Simulation summary

Within PBEsol, Sc8Te11Se in C2 is found to have a mixing enthalpy with respect to Fddd Sc2Te3 and Fddd Sc2Se3 of 4.999 meV/atom.